{"compound": "low-density a-InGaZnO4 (ρ = 5.53 g/cm³)", "system": "In atom (bonded to 4 O; 3.34 Å from the defect) at interstitial H (charge -1; as a hydroxyl; nearest metals Zn at 2.4 Å, Zn at 2.5 Å, Zn at 2.7 Å, In at 3.2 Å and Ga at 3.3 Å)", "method": "r2SCAN", "remark": "not checked against measurements; a learned potential made the glass; it may ionize in a larger cell; metals trap two of the electrons, and in HSE06 such forms are almost never as stable as charge +1; includes a lasting rearrangement of the glass; without the cell's charged background, about 0.2 eV higher per unit of positive charge; with the core hole its sign may differ", "initial-state In 1s binding-energy shift (relative to its element's mean in the defect-free film) [eV]": 0.29, "initial-state In 1s binding-energy shift (relative to the same atom without the defect) [eV]": 0.09}
{"compound": "amorphous indium gallium zinc oxide with an atomic ratio of In:Ga:Zn = 4:2:3", "system": "In atom (bonded to 5 O; to 6 O without the defect; 2.49 Å from the defect) at an O vacancy (charge 0; the missing O was bonded to 2 In, 1 Ga and 1 Zn; nearest metals In at 1.7 Å, Zn at 1.9 Å, In at 2.5 Å, Ga at 2.6 Å and Zn at 3.5 Å)", "method": "r2SCAN", "remark": "not checked against measurements; a learned potential made the glass; it may ionize in a larger cell; with the core hole its sign may differ", "initial-state In 1s binding-energy shift (relative to its element's mean in the defect-free film) [eV]": 0.49, "initial-state In 1s binding-energy shift (relative to the same atom without the defect) [eV]": 0.12}
{"compound": "non-crystalline In-Zn oxide of metal composition In:Zn = 1:3", "system": "In atom (bonded to 5 O; 3.32 Å from the defect) at interstitial H (charge +1; as a hydroxyl; nearest metals Zn at 2.5 Å, Zn at 2.5 Å, Zn at 2.6 Å, Zn at 2.6 Å and Zn at 2.6 Å)", "method": "r2SCAN", "remark": "not checked against measurements; a learned potential made the glass; includes a lasting rearrangement of the glass; without the cell's charged background, about 0.2 eV higher per unit of positive charge; with the core hole its sign may differ", "initial-state In 1s binding-energy shift (relative to its element's mean in the defect-free film) [eV]": 0.26, "initial-state In 1s binding-energy shift (relative to the same atom without the defect) [eV]": 0.03}
{"compound": "amorphous indium gallium zinc oxide with an atomic ratio of In:Ga:Zn = 3:1:2", "system": "In atom (neighbours O at 2.12, 2.12, 2.14, 2.16 and 2.18 Å; nearest metal Zn at 3.00 Å), pristine, quenched model 7", "method": "r2SCAN", "remark": "not checked against measurements; a learned potential made the glass", "initial-state In 1s binding-energy shift (relative to its element's mean in the defect-free film) [eV]": -0.01}
{"compound": "amorphous indium gallium zinc oxide with an atomic ratio of In:Ga:Zn = 2:1:3", "system": "In atom (bonded to 5 O; 2.67 Å from the defect) at an O vacancy holding two H (charge +2; as one H on metal and a hydroxyl; the missing O was bonded to 1 In and 2 Zn; nearest metals Zn at 1.9 Å, In at 2.2 Å, Zn at 2.4 Å, In at 3.1 Å and Zn at 3.6 Å)", "method": "r2SCAN", "remark": "not checked against measurements; a learned potential made the glass; without the cell's charged background, about 0.2 eV higher per unit of positive charge; with the core hole its sign may differ", "initial-state In 1s binding-energy shift (relative to its element's mean in the defect-free film) [eV]": 0.57, "initial-state In 1s binding-energy shift (relative to the same atom without the defect) [eV]": 0.36}
{"compound": "amorphous In-Ga-Zn oxide (In:Ga:Zn = 2:1:1)", "system": "In atom (bonded to 5 O; to 6 O without the defect; 2.60 Å from the defect) at interstitial H (charge -1; as H on metal; nearest metals Zn at 1.7 Å, In at 1.9 Å, In at 2.6 Å, Zn at 2.7 Å and In at 3.0 Å)", "method": "r2SCAN", "remark": "not checked against measurements; a learned potential made the glass; usually not the lowest form at this charge; without the cell's charged background, about 0.2 eV higher per unit of positive charge; with the core hole its sign may differ", "initial-state In 1s binding-energy shift (relative to its element's mean in the defect-free film) [eV]": 0.00, "initial-state In 1s binding-energy shift (relative to the same atom without the defect) [eV]": 0.18}
{"compound": "amorphous indium gallium zinc oxide with an atomic ratio of In:Ga:Zn = 3:1:1", "system": "In atom (bonded to 6 O; 3.91 Å from the defect) at interstitial H (charge -1; as H on metal; nearest metals In at 1.8 Å, Zn at 1.9 Å, Ga at 2.7 Å, In at 2.9 Å and In at 3.3 Å)", "method": "r2SCAN", "remark": "not checked against measurements; a learned potential made the glass; usually not the lowest form at this charge; without the cell's charged background, about 0.2 eV higher per unit of positive charge; with the core hole its sign may differ", "initial-state In 1s binding-energy shift (relative to its element's mean in the defect-free film) [eV]": -0.21, "initial-state In 1s binding-energy shift (relative to the same atom without the defect) [eV]": 0.06}
{"compound": "non-crystalline In-Ga oxide of metal composition In:Ga = 2:1", "system": "In atom (bonded to 6 O; 3.57 Å from the defect) at interstitial H (charge +1; as a hydroxyl; nearest metals Ga at 2.5 Å, Ga at 2.6 Å, Ga at 2.6 Å, In at 2.8 Å and In at 2.9 Å)", "method": "r2SCAN", "remark": "not checked against measurements; a learned potential made the glass; without the cell's charged background, about 0.2 eV higher per unit of positive charge; with the core hole its sign may differ", "initial-state In 1s binding-energy shift (relative to its element's mean in the defect-free film) [eV]": 0.16, "initial-state In 1s binding-energy shift (relative to the same atom without the defect) [eV]": -0.21}
{"compound": "amorphous indium gallium zinc oxide with an atomic ratio of In:Ga:Zn = 10:1:1", "system": "In atom (bonded to 5 O; to 6 O without the defect; 2.33 Å from the defect) at an O vacancy holding one H (charge +1; as H on metal; the missing O was bonded to 3 In; nearest metals In at 2.0 Å, In at 2.3 Å, In at 2.4 Å, In at 3.1 Å and In at 3.6 Å)", "method": "r2SCAN", "remark": "not checked against measurements; a learned potential made the glass; without the cell's charged background, about 0.2 eV higher per unit of positive charge; with the core hole its sign may differ", "initial-state In 1s binding-energy shift (relative to its element's mean in the defect-free film) [eV]": 0.58, "initial-state In 1s binding-energy shift (relative to the same atom without the defect) [eV]": 0.30}
{"compound": "amorphous indium gallium zinc oxide with an atomic ratio of In:Ga:Zn = 5:1:6", "system": "In atom (bonded to 5 O; 3.27 Å from the defect) at interstitial H (charge -1; as H on metal; nearest metals In at 1.9 Å, Zn at 1.9 Å, Zn at 3.0 Å, In at 3.1 Å and In at 3.3 Å)", "method": "r2SCAN", "remark": "not checked against measurements; a learned potential made the glass; usually not the lowest form at this charge; without the cell's charged background, about 0.2 eV higher per unit of positive charge; with the core hole its sign may differ", "initial-state In 1s binding-energy shift (relative to its element's mean in the defect-free film) [eV]": 0.08, "initial-state In 1s binding-energy shift (relative to the same atom without the defect) [eV]": -0.03}
{"compound": "amorphous In-Ga-Zn oxide (In:Ga:Zn = 1:2:1)", "system": "In atom (bonded to 5 O; 3.02 Å from the defect) at interstitial H (charge -1; as H on metal; nearest metals Ga at 1.7 Å, In at 2.1 Å, In at 2.4 Å, Zn at 2.8 Å and In at 3.0 Å)", "method": "r2SCAN", "remark": "not checked against measurements; a learned potential made the glass; usually not the lowest form at this charge; includes a lasting rearrangement of the glass; without the cell's charged background, about 0.2 eV higher per unit of positive charge; with the core hole its sign may differ", "initial-state In 1s binding-energy shift (relative to its element's mean in the defect-free film) [eV]": 0.21, "initial-state In 1s binding-energy shift (relative to the same atom without the defect) [eV]": -0.08}
{"compound": "non-crystalline In-Zn oxide of metal composition In:Zn = 2:1", "system": "In atom (bonded to 4 O; 3.36 Å from the defect) at interstitial H (charge -1; as H on metal; nearest metals In at 1.9 Å, In at 1.9 Å, In at 3.0 Å, In at 3.1 Å and In at 3.4 Å)", "method": "r2SCAN", "remark": "not checked against measurements; a learned potential made the glass; the structure isn't a minimum in HSE06; usually not the lowest form at this charge; without the cell's charged background, about 0.2 eV higher per unit of positive charge; with the core hole its sign may differ", "initial-state In 1s binding-energy shift (relative to its element's mean in the defect-free film) [eV]": 0.32, "initial-state In 1s binding-energy shift (relative to the same atom without the defect) [eV]": -0.07}